With DFT-r2SCAN, we obtain for an O vacancy near the interface of amorphous SiO2 on amorphous InGaZnO4 (1.2 Å into the amorphous InGaZnO4 from interface 2) (remark: one site in one model; one charge is only metastable; the glass itself may hold the carrier; an unsure charge correction; the same calculation in HSE06 missed its lab check) a (0/-1) charge transition level above the VBM of amorphous InGaZnO4 of 2.47 eV, a (0/-2) charge transition level above the VBM of amorphous InGaZnO4 of 2.10 eV and a (-1/-2) charge transition level above the VBM of amorphous InGaZnO4 of 1.74 eV.